Calculated properties

Crystal  Symmetry  System  Method  Remark  Result
Na2In3Br2Cl3  #8  -  DFT (PBEsol)  -  polycrystalline shear modulus in the Voigt-Reuss-Hill approximation 6.22 GPa; E_VRH 16.84 GPa; highest zone-center phonon frequency of the computed cell 191.0 cm-1; alloy formation enthalpy from the C2/m parent compounds Na2In3Br5 and Na2In3Cl5 3.695 meV atom⁻¹; Poisson's ratio from the Hill-averaged bulk and shear moduli 0.353; longitudinal wave velocity of the polycrystalline aggregate 2.679 km s⁻¹
AgInCl4  I-4  at 6 GPa  r2SCAN meta-GGA  without LO-TO splitting  highest optical phonon frequency at Γ 339 cm-1
Mg5ZnTe6  #162  -  DFT (PBEsol)  -  alloy formation enthalpy from the P63/mmc parent compounds MgTe and ZnTe 14.35 meV atom⁻¹
ScTaB4  #71  -  SevenNet-l3i5 (machine-learned potential)  -  E_f -0.86 eV per atom
SrTiPt2Ga  #119  -1.5% biaxial strain in the (001) plane  HSE06 hybrid DFT  -  theoretical electronic band gap 0.00 eV
Pt5Cu  Cmmm  -  EAM (force field)  without LO-TO splitting  highest optical phonon frequency at Γ 194 cm-1
BeCd4Te5  #82  -  PET-OMat-S (machine-learned potential)  -  bulk modulus B 38 GPa
B2 RhAl  #221  +2% uniaxial strain along [110]  HSE06 hybrid DFT  -  cell volume per atom 13.2 Å³/atom